Simulation summary

Within ωB97M-V//ωB97X-D3(BJ), the gas-phase protolysis WOCl4 + CH3C(O)OH → WO(CH3C(O)O)Cl3 + HCl (remark: this method missed its lab check on transition metals' reaction enthalpies) is found to have an enthalpy change from reactants to products at 298 K of -23.9 kJ/mol, a reaction Gibbs free energy (T = 100 °C, p = 1 bar) of -14.1 kJ/mol, a reaction Gibbs free energy (T = 200 °C, p = 1 bar) of -11.4 kJ/mol, a reaction Gibbs free energy (T = 300 °C, p = 1 bar) of -8.9 kJ/mol and a reaction Gibbs free energy (T = 400 °C, p = 1 bar) of -6.4 kJ/mol. polar o-phase HfO2 (Pca21, No. 29) with S at an anion-site fraction of 3.12% (Hf32O62S2 periodic cell, no epitaxial constraint, relaxed lattice) was studied in LDA, where its mean static dielectric constant at fixed strain equals 21.9, its clamped static relative permittivity along a (long axis) equals 20.0, its b-axis static k value at fixed strain equals 23.9 and its static dielectric constant along the polar c axis at fixed strain equals 21.9. Al on Zn's site next to Li on Zn's site in wurtzite ZnO (P63mc) (charge 0, Cs symmetry, local vibrational mode: the 2nd highest of 10) was studied in HSE06 at r2SCAN's lattice (remark: its lab check passed, but had no case like this), where its harmonic vibrational wavenumber equals 690 1/cm. Within r2SCAN+rVV10, the etch step (*N)SiF3 + HF(g) → *NH + SiF4(g) (HF breaking the last Si-N back bond; once the site has reacted with 2 HF) on Si3N4 (amorphous, surface NH2: 4.3 nm⁻², surface NH: 4.3 nm⁻²) (four-coordinate Si site, Si-F = 1.57/1.58/1.59 Å and Si-N = 1.68 Å in the initial state, 1.68 Å bond dissociates, 1.16 nm² periodic cell) (remark: its edge-sharing tetrahedra may be unusually reactive; one patch of a glass that a learned potential made; one site of one small amorphous model; the reference surface relaxed to a lower form; the surface is metastable, as it has a lower form) is found to have an E_HOMO of the reacted slab (E_vac = 0, any gas product removed) of -4.79 eV, a lowest unoccupied eigenvalue of the reacted slab, referenced to the vacuum level, with no gas-phase products present of -0.76 eV and a post-reaction outward dipole of the simulation cell minus that of the pre-reaction surface (any gas-phase product excluded) of 0.20 e Å. Zr on the Hf site next to a Cu interstitial defect in monoclinic hafnium oxide (in the q = +3 charge state) was studied in r2SCAN (remark: such values missed their lab check), where its O 1s binding-energy shift from the defect-free crystal in the initial-state approximation (average of 2 atoms 3.1 Å from the defect center) equals 0.61 eV, its O 1s EB(defective) − EB(pristine) in the initial-state picture for an atom 3.4 Å from the defect centre equals 0.63 eV, its O 1s EB(defective) − EB(pristine) in the initial-state picture for an atom 3.5 Å from the defect centre equals 0.82 eV, its O 1s EB(defective) − EB(pristine) in the initial-state picture for an atom 3.6 Å from the defect centre equals 1.95 eV, its O 1s EB(defective) − EB(pristine) in the initial-state picture for an atom 3.7 Å from the defect centre equals 0.56 eV and its O 1s EB(defective) − EB(pristine) in the initial-state picture for an atom 4.0 Å from the defect centre equals 0.50 eV. a Nb adatom on bare RuAl(110) was studied in r2SCAN+rVV10 (remark: this method missed its lab check on barriers; the program warned about an electronic state; the slab's magnetism may be an artefact), where its minimum activation energy for surface diffusion by hopping equals 1.394 eV. An O atom (neighbours Zn at 1.90 Å (which has 5 O), In at 2.13 Å (5 O), In at 2.14 Å (6 O)) in amorphous In-Ga-Zn oxide (In:Ga:Zn = 10:1:1) (defect-free, quenched sample 5, 1 eV broadening, energy scale calibrated to ZnO's measured peak) was studied in r2SCAN with a full core hole (remark: such values missed their lab check; a learned potential made the glass), where its O K-edge NEXAFS peak position (5th of 5) equals 545.8 eV. Within r2SCAN, an O atom (bonded to 2 In and 2 Zn; 3.30 Å from the defect) at an O vacancy (charge +2; the missing O was bonded to 2 In and 2 Zn; nearest metals In at 2.4 Å, In at 2.7 Å, Zn at 2.7 Å, Zn at 2.7 Å and Zn at 2.7 Å) in indium zinc oxide (amorphous, 1 In per 1 Zn) (remark: such values missed their lab check; a learned potential made the glass) is found to have an oxygen-17 quadrupolar coupling C_Q of -1.68 MHz and a ηQ of 0.51. Within RPBE//rev-vdW-DF2, SiHI2 adsorbed on Ni/Si-terminated NiSi(111) precovered with 1.3 iPr-amd per nm² (1.54 nm² cell, iPr-amd: N,N'-diisopropylacetamidinate) (remark: the same calculation in rev-vdW-DF2 missed its lab check on clean surfaces) is found to have an energy of formation from HI(g), SiH4(g) and H2(g) of -0.68 eV. A surface Ga atom (bonded to 3 N, and to 2 F of the adsorbate; level with the adsorbate-free surface's top heavy atom) beside intact adsorbed MoF6 on bare GaN(10-10) surface (surface coverage 1.01 nm⁻²) was studied in HSE06 ΔSCF on r2SCAN+rVV10 geometries (remark: its lab check passed, but had no case like this), where its Ga 2p3/2 binding energy shift relative to the substrate peak equals 1.41 eV. The etch step *OH + *OH → *O + H2O(g) (H2O forming from OH and a neighbouring OH; once the site has reacted with 2 HCl) on bare IrO2(110) surface (1.20 nm^2 surface supercell) was studied in r2SCAN+rVV10 (remark: not checked against measurements; a better way to the gas may need less; a structure isn't fully relaxed; the initial surface may have a lower form), where its overall activation barrier including product desorption (maximum energy increase from any state to a subsequent one) equals 3.84 eV. osmium (Os) (P63/mmc, no. 194) (fully relaxed (0001)[2-1-10] shear deformation) was studied in r2SCAN, where its bond length d of the most stretched Os–Os pair at a shear strain of 0% equals 2.675 angstrom, its bond length d of the most stretched Os–Os pair at a shear strain of 1.4% equals 2.691 angstrom, its bond length d of the most stretched Os–Os pair at a shear strain of 3.5% equals 2.718 angstrom and its bond length d of the most stretched Os–Os pair at a shear strain of 7% equals 2.767 angstrom. Within r2SCAN on r2SCAN+rVV10 geometries, a C atom (in CH4InO; bonded to 3 H and In) of the adsorbed product of the step O-InMe2* + H2O → O-InMe(OH)* + CH4 (earlier: InMe3 binds at O-H and loses Me as CH4) on hydroxylated bixbyite In2O3(111), with 3.4 bridging OH per nm² (coverage 0.56 per nm²) (remark: the product may have lower forms) is found to have a ground-state partial charge on C from Bader analysis of -0.36 e, a QTAIM charge of C in the presence of the core hole, including the hole's charge of -1.19 e and a change in adsorbate Bader electron population from the ground state to the core-hole state (overestimates electron transfer) of 0.20. Cu on the Ga site in zinc blende gallium phosphide (defect charge -1, electron spin 1/2, point symmetry ~C1) was studied in r2SCAN on HSE06 geometries, where its summed spin population Σρ(Cu) equals 0.26 electrons, its summed spin population Σρ(Ga) equals 0.09 electrons and its summed spin population Σρ(P) equals 0.65 electrons. Within TASK, O vacancy close to the Si(001)/HfSiO4 interface (depth 2.9 Å in a-HfSiO4 from interface 2, the lower face of Si(001), with 3 Hf nearest neighbours) (remark: one site in one model; one charge is only metastable; includes a wider rearrangement of the stack; the carrier is trapped on other atoms nearby; not converged with the cell's size; the same calculation in HSE06 missed its lab check) is found to have a (+1/0) charge transition level above the Si VBM of -0.40 eV. A surface Ta atom (bonded to H and 3 N; level with the adsorbate-free surface's top heavy atom) beside reacted acetic acid (split into C2H3O (on Ta), O (on Ta) and H (on Ta)) on bare θ-TaN(0001), ending in Ta (coverage 1.12 per nm²) was studied in PBEsol ΔSCF on r2SCAN+rVV10 geometries (remark: its lab check passed, but had no case like this; the surface is metastable, as it has a lower form; its calibration, in a metal, may not carry over; other products may be lower), where its Ta 4f7/2 binding energy (referenced to the Fermi level, calibrated to one measured line) equals 22.66 eV. Within r2SCAN, an interstitial H atom near the interface of SiO2 with GaN(1-100) (0.1 Å into the amorphous SiO2 from interface 1, bonded to 1 O at charge +1, bonded to 1 Si at charge -1, Fermi level at the VBM of GaN, against H2 molecules) (remark: one site in one model; the H stays a proton, with its electrons on the stack's own atoms; not checked against measurements) is found to have a formation energy for a defect charge of 0 of 0.81 eV. Within HSE06 ΔSCF, a Si atom (bonded to 3 O at 1.53 to 1.56 Å; 2.0 Å from the defect's centre; 5.8 Å into the amorphous SiO2 from the interface) at an O vacancy (charge +2; 5.8 Å into the amorphous SiO2 from the interface) in a stack of orthorhombic Hf0.5Zr0.5O2(100)/amorphous SiO2 stack (remark: atoms' shifts narrowly missed their lab check; one small model of the interface; the alloy is an ordered stand-in; the frozen core made Si's shifts 12% too large in test molecules) is found to have a Si 2p CLS vs. the same atom with the defect absent of 3.06 eV. Within r2SCAN ΔSCF on r2SCAN+rVV10 geometries, a C atom (bonded to H and 2 C; C-C 1.39 Å) of intact adsorbed aniline on AlN(0001) surface with three F atoms per four surface Al atoms (surface coverage 1.00 nm⁻²) (remark: not checked against measurements; the slab has an unscreened polarization field; a bond of the surface opens) is found to have a core-level C 1s binding-energy shift (relative to C bonded to H and 2 C in gaseous aniline, 1.39 and 1.39 Å from its heavy neighbours) of 1.12 eV, an initial-state part of the C 1s shift (relative to C bonded to H and 2 C in gaseous aniline, 1.39 and 1.39 Å from its heavy neighbours) of 2.22 eV and a final-state (screening) part of the C 1s shift (relative to C bonded to H and 2 C in gaseous aniline, 1.39 and 1.39 Å from its heavy neighbours) of -1.10 eV. Within PBE0-D3(BJ)/SMD//B3LYP-D4, the aqueous oxidation of the Si-H bond of SiH3-H by H2O2 with NH3 (3 further explicit waters, etchant at 1 mol/L, its parts already together, multistep oxidation) (remark: this method missed its lab check; the change with temperature is unreliable) is found to have a log10 of the Eyring rate constant per bond (s⁻¹) at 80 °C and 1 M preassociated etchant of -2.6. Ag on C's site in C (Fd-3m) (net spin 2 μB at charge -1 and 1 μB at charge -2) was studied in HISS (remark: the spin is unsure; such values missed their lab check), where its reorganisation energy λ for q = -1, starting at the q = -2 equilibrium geometry equals 0.13 eV, its HR factor, q = -1, starting at the q = -2 geometry equals 3.4, its ħω_eff, charge state q = -1, along the -1/-2 configuration coordinate equals 39 meV, its reorganisation energy λ for q = -2, starting at the q = -1 equilibrium geometry equals 0.13 eV, its HR factor, q = -2, starting at the q = -1 geometry equals 3.2 and its ħω_eff, charge state q = -2, along the -1/-2 configuration coordinate equals 40 meV. Within LAK on r2SCAN geometries, a Ga atom (bonded to 4 O; 2.74 Å from the defect) at interstitial H (charge -1; as H on metal; nearest metals Ga at 1.7 Å, Ga at 1.8 Å, Ga at 2.7 Å, Ga at 2.9 Å and Zn at 3.2 Å) in a-InGaZnO (In:Ga:Zn = 1:4:1) (remark: such values missed their lab check; a learned potential made the glass; usually not the lowest form at this charge) is found to have a ⁷¹Ga quadrupolar coupling constant C_Q of 19.5 MHz. the gas-phase dissociative electron attachment e⁻ + Zr(SiH3)(NMe2)3 → Zr(NMe2)3 + SiH3⁻ was studied in ωB97M-V//ωB97X-D3(BJ) (remark: not checked against measurements), where its thermochemical threshold Eth(0 K) equals 1.48 eV. The reaction O-H* + O-PCl2* → (O)2PCl* + HCl (later ligand exchange; following O-H* + PCl3 → O-PCl2* + HCl; the grafted P is bonded to one O of the surface) on amorphous SiO2 with 4.1 OH/nm² (periodic surface cell, 1.45 nm²) was studied in HSE06-D3(BJ)//r2SCAN+rVV10 (remark: not checked against measurements; one patch of a glass that a learned potential made), where its reaction energy to the separated products equals 0.37 eV, its E_rxn to the isolated products, best site sampled equals 0.36 eV, its ΔE_rxn (adsorbed products, before desorption) equals 0.01 eV and its product desorption energy equals 0.36 eV.